| compound | space group | theory | remark | result |
|---|---|---|---|---|
| TlV(SO₄)₂ | P3̄ | r2SCAN+U | - | mean Tl Bader volume 30.4 Å3; mean V Bader volume 7.9 Å3; mean S Bader volume 3.5 Å3; mean O Bader volume 15.1 Å3 |
| Ti₂Co₄Al₃ | P3̄m1 | r2SCAN | - | electronic DOS at the Fermi energy 0.46 per eV per atom |
| Rb₂NaFeOF₅ | I4mm | HSE06 | - | theoretical Eg^dir 3.69 eV |
| HfTiMoPt | F4̄3m | r2SCAN | metallic, and in good metals electrons carry most of the heat | Pugh's ductility index (B/G) 2.20; longitudinal speed of sound 4.93 km/s; transverse wave speed cT 2.63 km/s; average sound speed v_avg 2.93 km/s; Debye temperature 342 K; glass limit of κ_lat 0.87 W m⁻¹ K⁻¹ |
| C₁₈H₁₅NO₆ | P1̄ | r2SCAN+rVV10 | - | density-of-states mass of conduction electrons 6.5 mₑ; effective density of states in the conduction band at room temperature 4.1e+20 per cm³; energy difference between the first and second conduction bands 0.02 eV; hole effective mass 43 mₑ; hole DOS mass mdh 15 mₑ; NV (300 K) 1.4e+21 per cm³ |
| Rb2Au2ZrSe4 | C222 | r2SCAN+rVV10 | - | occupied Se 4p band centre relative to the VBM -2.60 eV |
| La2Rh5Sb2 | P4/mmm | r2SCAN | - | EFG Vzz (Sb) 20.9 ×10²¹ V/m²; EFG asymmetry (Sb) 0.00; absolute value of the nuclear quadrupole coupling constant of antimony 275 MHz; position of the highest-frequency peak in the antimony NQR spectrum 82.4 MHz |
| K3GeO3(NH2) | P-1 | r2SCAN shifted to the HSE06 gap | - | refractive index n at 33° from [100] (λ = 589 nm) 1.64; principal refractive index at 589 nm (18° from b) 1.64; principal index of refraction at λ = 589 nm with vibration direction 32° from c 1.65 |